Computed values

| formula | space group | functional | volume [Å³/atom] |
|---|---|---|---|
| Ba₂HfO₄ | I4/mmm, No. 139 | r2SCAN+SOC | 17 |